Calculations on trigonal Al5Na3P6 (P31m) with HSE06, on the structure from r2SCAN+rVV10 yield an ε∞ (HSE06) of 6.50. Calculations on rhombohedral LaGaO3 (R-3c) with DFT (r2SCAN) yield a magnetic moment per atom of 0.00 μB/atom. With DFT (r2SCAN), we obtain for löllingite (iron diarsenide) a bulk modulus of 150 GPa. With r2SCAN+rVV10, we obtain for tetragonal Pb2CsBr5 (I4/mcm) a volumetric mass density of 5.87 g/cm3, an E_compound − E_competing phases of -17 meV per atom and an energy of cohesion of 3.14 eV/atom. With DFT (r2SCAN), we obtain for orthorhombic VCdNaO4 (Cmcm) a bulk modulus of 91 GPa. With DFT (r2SCAN), we obtain for tetragonal CuTl2LiS2 (P-4m2) a heat of formation of -0.65 eV/atom. Calculations on MoN2Br2 (C2/m) with rev-vdW-DF2 yield a volumetric mass density of 4.44 g/cm3, an E_compound − E_competing phases of -1 meV per atom and a total density of states (TDOS) at EF of 0.31 per eV per atom. Calculations on hexagonal Si2O13S3 (P6_322) with DFT (r2SCAN) yield a magnetic moment per atom of 0.00 μB/atom. Calculations on monoclinic alumina trihydrate (Al(OH)3) (Cc) with r2SCAN+D4 yield a volumetric mass density of 2.77 g/cm3. In experiments on Al(OH)3 (gibbsite, P21/c), the density is 2.42 g/cm³ (X-ray density). Calculations on trigonal GaInTe2 (P-3m1) with DD-r2SCANH with spin-orbit coupling yield an Eg^dir − Eg (DD-r2SCANH) of 0.05 eV. With DFT (r2SCAN), we obtain for PbC6ClF (P1) a calculated VBM–CBM gap of 0.22 eV. With DFT (PBE), we obtain for orthorhombic AlNiNb (Cmcm) a heat of formation of -0.46 eV/atom.